First-principles data

According to r²SCAN + SOC, holes in orthorhombic CaCl2 [Pnnm] has a maximum PF/τ at 300 K of 19 ×10¹⁰ W/(m K² s), a maximum PF/τ at 600 K of 33 ×10¹⁰ W/(m K² s) and a maximum PF/τ at 900 K of 35 ×10¹⁰ W/(m K² s).